Calculated properties

crystal	case	functional	remark	result
gas-phase oxidative addition Ru(chd)(CO)2 + H2 → RuH2(chd)(CO)2	chd: 1,3-cyclohexadiene	transition-state theory with Eckart tunneling on PW6B95-D3(BJ)//ωB97X-D3(BJ)	the same calculation in ωB97M-V missed its lab check on rates; in ωB97M-V at 300 °C it's limited by collisions, so only an upper bound; a lower saddle may exist; overstated, as the saddle lies below the reactants; may be far slower at low pressure	log10 of the high-pressure-limit rate constant (cm³ molecule⁻¹ s⁻¹) at 100 °C -9.1; log10 of the high-pressure-limit rate constant (cm³ molecule⁻¹ s⁻¹) at 200 °C -9.7; log10 of the high-pressure-limit rate constant (cm³ molecule⁻¹ s⁻¹) at 300 °C -10.1; log10 of the high-pressure-limit rate constant (cm³ molecule⁻¹ s⁻¹) at 400 °C -10.4
RhO(MeCp) adsorbed on Rh(211)	-	rev-vdW-DF2	this method missed its lab check	E$_f$ (vs. Rh(s), CH$_4$(g), H$_2$O(g), H$_2$(g)) 4.74 eV
Ti at the Σ9 (111)/(-1-15)[1-10] asymmetric tilt grain boundary in fcc Cu	substituting on the most open Cu site, one solute atom per 1.00 nm²	r²SCAN	this method missed its lab check	solute binding energy relative to a substitutional site in bulk Cu, negative if bound -0.33 eV
amorphous SiO2	reaction Si-O + HF → Si-F + H-O of one molecule with one Si-O bond, at one 1.65 Å bond picked for a low product, with the attacked Si bonded to 4 O, and the leaving O to 2 Si at an angle of 157° to the bond	r²SCAN+rVV10	not checked against measurements; a learned potential made the glass	pre-reaction complex (PRC) formation energy from the free gas molecule and the empty glass host -0.29 eV
antiparallel bilayer of boron phosphide on MoS2 sliding from AbA Ba to AbA Cb stacking	site letters run upward, cations lowercase and anions uppercase, layers constrained to equal in-plane lattice constants	LDA	not checked against measurements; the LDA lacks long-range dispersion	interlayer binding energy (in AbA Cb stacking) 13.96 meV/Å²
gas-phase ion-pair formation e⁻ + TiCl2(NEtMe) → TiCl(NEtMe)⁺ + Cl⁻ + e⁻	-	ωB97M-V//ωB97X-D3(BJ)	not checked against measurements	thermochemical threshold at 0 K 7.59 eV
non-crystalline Si$_3$N$_4$ with 4.3 surface NH$_2$ and 4.3 surface NH per square nanometer	reaction N-H* + APTES → N-Si(OEt)2(C3H8N)* + EtOH (APTES = (3-aminopropyl)triethoxysilane), 1.16 nm² periodic slab model	HSE06-D3(BJ)//r²SCAN+rVV10	r2SCAN+rVV10 missed its lab check on barriers; a higher saddle may lie on the way; crowded by its periodic images; its edge-sharing tetrahedra may be unusually reactive; one patch of a glass that a learned potential made; the slab has a lower form	activation energy E$_a$ referenced to the adsorbed state 1.50 eV
H2S adsorbed on bare W(110)	coverage 0.88 per nm², intact	r²SCAN+rVV10	at best metastable, as a reacted form is lower in r2SCAN+rVV10	shortest bond from adsorbate S to surface W 2.44 Å; largest change in sulfur-hydrogen bond length on adsorption 0.024 Å
bare GaN(10-10)	O atom (bonded to H and C, and to Ga of the surface; donating an H bond to N) of intact adsorbed EtOH, coverage 1.01 per nm²	r²SCAN+rVV10	at best metastable, as a reacted form is lower	d(O–H) 1.11 Å; d(O–C) 1.44 Å; O–Ga bond length to the surface 1.98 Å; H···A contact length of the donated hydrogen bond (A = N) 1.45 Å; vertical position with respect to the top non-H surface atom prior to adsorption 1.5 Å
splitting of chemisorbed Mo(NO) into a molybdenum adatom and adsorbed NO on Mo(321)	-	optB88-vdW//rev-vdW-DF2	this method puts whole depositions too far uphill; a ligand is bound by another atom than usual	surface reaction energy ΔE, each adsorbate in its own cell 0.24 eV
CH$_2$CCH$_2$* → CH$_2$CCH* + H* on Al/Rh-terminated RhAl(110)	-	optB88-vdW//rev-vdW-DF2	not checked against measurements	surface reaction energy ΔE, each adsorbate in its own cell -0.14 eV
low-density a-InGaZnO$_4$ model with ρ = 5.53 g·cm⁻³	H atom (neighbours Ga at 1.67 Å (which has 3 O), Zn at 1.77 Å (3 O); nearest O at 2.67 and 2.74 Å) at an O vacancy holding two H (charge +2; as one H on metal and a hydroxyl; the missing O was bonded to 2 In, 1 Ga and 1 Zn; nearest metals Ga at 1.7 Å, Zn at 2.0 Å, In at 2.6 Å, In at 2.9 Å and Ga at 3.1 Å)	LAK on r²SCAN geometries	such values missed their lab check, which had only other elements; a learned potential made the glass	C_Q(²H) 0.077 MHz; η (EFG) 0.08